Calculated properties

SiOCH, modeled as methylated amorphous SiO<sub>2</sub> with 2.8 Si-CH<sub>3</sub> and 1.4 OH per nm², reaction [CHO2]* + Ru(EtCp)2 → EtCp* + [CHO2]Ru(EtCp) (Ru(EtCp)2 = bis(ethylcyclopentadienyl)ruthenium) at a full inhibitor layer of HCOOH (bound by HCOOH + OH* → CHO2* + H2O; 1.4 per nm²), less one molecule per cell,, 1.45 nm² cell by rev-vdW-DF2//r2SCAN+rVV10 (remark: not checked against measurements; one patch of a glass that a learned potential made; the slab may have a lower form) -> ΔE<sub>r</sub> for forming the adsorbed products from the non-interacting reactants 1.75 eV, ΔE<sub>rxn</sub> (separated reactants → separated products) 2.88 eV
indium arsenide in F-43m, cubic, Ga_In at the (111) intrinsic stacking fault, charge 0 by r2SCAN (VASP) (remark: not checked against measurements; no larger than its uncertainty) -> change in the fault energy per 1% of sites (of the In sites, estimated for a dilute random solution) 0.1 mJ/m²
amorphous indium gallium zinc oxide with an atomic ratio of In:Ga:Zn = 2:1:1, In atom (neighbours O at 2.14, 2.17, 2.22, 2.26 and 2.31 Å; H at 1.97 Å; nearest metal Zn at 3.02 Å; 1.97 Å from the defect) at an O vacancy holding one H (charge +1; as H on metal; the missing O was bonded to 2 In, 1 Ga and 1 Zn; nearest metals In at 2.1 Å, Zn at 2.2 Å, In at 2.2 Å, Ga at 2.5 Å and Zn at 3.0 Å) by r²SCAN (remark: not checked against measurements; a learned potential made the glass; without the cell's charged background, about 0.2 eV higher per unit of positive charge; with the core hole its sign may differ) -> initial-state chemical shift of the In 1s binding energy from its mean in the defect-free film 0.51 eV, initial-state In 1s core-level binding energy shift relative to the same atom in the defect-free structure 0.23 eV
β-silicon nitride, Ti<sub>Si</sub>–H<sub>i</sub>, charge -1, atom: Ti with 1 H at 1.73 Å and 4 N at 1.91 to 1.99 Å, part of the defect by HSE06 ΔSCF on r2SCAN geometries (remark: such values missed their lab check, which had only other elements) -> Ti 2p BE shift referenced to the titanium-on-silicon defect with charge 0 -1.16 eV
Nb(110) with 3.3 Cl per nm² on its terrace, etch step *NbOCl + *Cl → NbOCl2(g) (the Nb is an adatom, and takes Cl from the terrace), 1.23 nm² cell by rev-vdW-DF2//r2SCAN+rVV10 (remark: not checked against measurements) -> activation energy barrier 0.48 eV, reverse barrier from an intermediate 0.20 eV
amorphous In-Ga-Zn oxide (In:Ga:Zn = 1:2:1), O atom (bonded to 2 Ga and 1 Zn; to 1 In and 2 Zn without the defect; 3.52 Å from the defect) at interstitial H (charge -1; as a hydroxyl; nearest metals Ga at 2.3 Å, In at 2.4 Å, Ga at 2.6 Å, Zn at 2.6 Å and In at 2.6 Å) by r²SCAN (remark: such values missed their lab check; a learned potential made the glass; metals trap two of the electrons, and in HSE06 such forms are almost never as stable as charge +1; includes a lasting rearrangement of the glass) -> ¹⁷O quadrupolar coupling constant C_Q 5.26 MHz, quadrupolar asymmetry 0.32
V_O with NH added, near the amorphous SiO<sub>2</sub>/amorphous InGaZnO<sub>4</sub> interface, 0.8 Å into the amorphous InGaZnO4 from interface 1 by HSE06 (remark: one site in one model; shallow levels aren't counted; includes a wider rearrangement of the stack) -> q(E<sub>F</sub> = E<sub>VBM</sub>), a-InGaZnO<sub>4</sub> 2 e, stable charge q with the Fermi energy at the amorphous InGaZnO<sub>4</sub> conduction-band edge 0.00 e
CH<sub>3</sub>NCCH<sub>2</sub> on Al/Ni-terminated NiAl(110) by optB88-vdW//rev-vdW-DF2 (remark: the same calculation in rev-vdW-DF2 missed its lab check on binding energies) -> harmonic Gibbs free energy of adsorption at 10 Pa and 200 °C -0.44 eV, harmonic Gibbs free energy of adsorption at 10 Pa and 300 °C -0.14 eV, harmonic Gibbs free energy of adsorption at 10 Pa and 400 °C 0.15 eV
gas-phase adduct of IrCl3 with CH3OH preceding protonolysis to Ir(CH3O)Cl2 and HCl, 2S+1 = 3 by PBE0-D3(BJ)//ωB97X-D3(BJ) (remark: not checked against measurements; strong spin-orbit coupling is left out) -> 298 K enthalpy referenced to the isolated reactants -118.1 kJ mol⁻¹
wurtzite GaN alloyed with In at 16.7% of the cation sites, (0001) film at +3% biaxial strain, one quasi-random Ga40In8N48 cell, single domain by r2SCAN+rVV10 (remark: this method missed its lab check) -> clamped-film piezoelectric coefficient d<sub>33</sub>,f along the film normal 4.26 pm/V
gas-phase dissociative electron attachment e⁻ + MgCp(SH) → MgCp + SH⁻ by r2SCAN-D4//ωB97X-D3(BJ) (remark: not checked against measurements) -> thermochemical threshold E<sub>th</sub>(0 K) 1.33 eV
amorphous indium gallium zinc oxide with an atomic ratio of In:Ga:Zn = 2:1:3, Zn atom (bonded to 4 O; 3.97 Å from the defect) at interstitial H (charge +1; as a hydroxyl; nearest metals Zn at 2.4 Å, Zn at 2.4 Å, In at 2.7 Å, In at 2.8 Å and In at 2.8 Å) by LAK on r2SCAN geometries (remark: such values missed their lab check; a learned potential made the glass) -> ⁶⁷Zn C_Q -12.3 MHz